formula	system	functional	remark	areal density of Zr(film)–Ta(electrode) contacts [per nm²]	minimum distance between Zr in the film and Ta in the electrode [Å]	average length of interfacial contacts between Zr atoms of the film and Ta atoms of the electrode [Å]
shorted capacitor of polar (Pca21) Hf0.5Zr0.5O2 (001) on Ti-ended TiN(111) and under Ta-ended TaN(111)	8 cation planes thick, ordered alloy, rock-salt TiN and rock-salt TaN strained to fit the film, abrupt single-domain model, polarization counted from cubic fluorite, polarized away from the top interface, at the interface that the polarization points away from	r²SCAN+rVV10	not checked against measurements; an electrode reconstructed; the film became distorted at an interface	13.9	2.97	3.44